monoclinic InAl7N8 (indium aluminum nitride) (Cm), ruthenium at the indium position (Ru_In), chemically ordered alloy by DFT-r2SCAN -> distance from the Ru atom to its nearest neighbour, N (charge 0) 2.00 Å, displacement of the Ru atom from the lattice site (charge 0) 0.17 Å, distance from the Ru atom to its nearest neighbour, N (charge -2) 2.11 Å, displacement of the Ru atom from the lattice site (charge -2) 0.28 Å
monoclinic ScAl7N8 (scandium aluminum nitride) (Cm), ruthenium at the scandium position (Ru_Sc), chemically ordered alloy by DFT-HSE06 -> distance from the Ru atom to its nearest neighbour, N (charge +3) 1.84 Å, displacement of the Ru atom from the lattice site (charge +3) 0.01 Å, distance from the Ru atom to its nearest neighbour, N (charge +2) 1.85 Å, displacement of the Ru atom from the lattice site (charge +2) 0.07 Å, distance from the Ru atom to its nearest neighbour, N (charge +1) 1.91 Å, displacement of the Ru atom from the lattice site (charge +1) 0.11 Å
YAl3N4 (Cm), interstitial Ru, an ordered alloy by DFT-r2SCAN (remark: the guest may have taken a host atom's site) -> distance from the Ru atom to its nearest neighbour, N (charge +4) 1.90 Å
wurtzite aluminum nitride, ruthenium at the aluminum position (Ru_Al) by DD-RSH-CAM -> distance from the Ru atom to its nearest neighbour, N (charge 0) 2.01 Å, displacement of the Ru atom from the lattice site (charge 0) 0.18 Å, distance from the Ru atom to its nearest neighbour, N (charge -1) 2.13 Å, displacement of the Ru atom from the lattice site (charge -1) 0.05 Å, distance from the Ru atom to its nearest neighbour, N (charge -2) 2.20 Å, displacement of the Ru atom from the lattice site (charge -2) 0.20 Å